DFT results

Ga2Al2AsSb3 (space group Cm) (on the lattice of Ga2Al2PSb3) was studied in PET-OMat-S (machine-learned potential), where its lowest q = 0 optical phonon frequency ν<sub>opt</sub> (minus sign if imaginary) equals 43.88 1/cm.